Calculated properties

Si: silicon with 1 B and 1 Si added, structure 5ab58b was studied in PBEsol, where its energy referenced to the starting point equals -0.12 eV.